First-principles data

Formula & Symmetry & Case & Functional & Remark & Result \\
\hline
cubic ScZrGa$_4$ & F$\bar{4}$3m & - & MACE-MPA-0 (machine-learned potential) & without LO-TO splitting & highest Γ-point phonon frequency 273 cm⁻¹ \\
cubic AuCu$_4$In & F$\bar{4}$3m & - & r²SCAN+SOC & - & DOS near E$_F$ (about ±0.2 eV) 0.366 states/eV per atom \\
monoclinic Ba$_4$RhAsBrCl & P2/m & - & r²SCAN+D3(BJ) & - & volume 35 Å^3/atom \\
cubic SrHfF$_6$ & Fm$\bar{3}$m & - & PBEsol & - & calculated minimum direct band gap 7.352 eV \\
rhombohedral ordered Sn$_{0.125}$Ge$_{0.125}$Si$_{0.75}$ & R3m & - & GFN1-xTB (tight binding) & - & calculated bandgap 0.0 eV \\
Ba2SrRuO6 & I4/m & -1% biaxial strain in the (001) plane & PET-OMat-S (machine-learned potential) & not the ground state; without LO-TO splitting & highest Γ-point phonon frequency 699 cm⁻¹ \\
HfAg5 & P4/mmm & - & PBEsol & - & DOS near E$_F$ (about ±0.2 eV) 0.500 states/eV per atom; Voigt–Reuss–Hill shear modulus 30.01 GPa; Young's modulus (Voigt–Reuss–Hill average) 82.98 GPa; elastic stiffness constant C$_{11}$ 142.3 GPa; elastic stiffness constant C$_{12}$ 99.06 GPa; elastic stiffness constant C$_{13}$ 107.6 GPa \\
trigonal MgYSiGe$_2$ & P3m1 & - & MACE-MPA-0 (machine-learned potential) & - & elastic stiffness constant C$_{44}$ 13.96 GPa; Voigt-Reuss-Hill Poisson ratio ν$_{VRH}$ 0.394; speed of sound (longitudinal, polycrystalline) 3.962 km/s; transverse acoustic velocity v$_T$ in polycrystalline form 1.659 km/s; θ$_D$^el 199.5 K \\
trigonal Ba$_2$SrHf$_3$O$_9$ & P$\bar{3}$m1 & - & PBEsol & - & calculated bandgap 3.6 eV \\
cubic SrMg$_4$Sc & F$\bar{4}$3m & - & BEEF-vdW & - & lowest optical phonon frequency at Γ (imaginary shown as negative) 98.57 cm⁻¹ \\
NaBa4CuC2O10 & I-42m & at 6 GPa & PBEsol+DMFT & - & largest screened d-shell local moment in the paramagnetic phase 0.019 μ_B; largest instantaneous d-shell magnetic moment 0.812 μ_B \\
triclinic ordered CaAs$_{0.5}$P$_{3.5}$ & P1 & - & r2SCAN & - & K$_0$ 51 GPa \\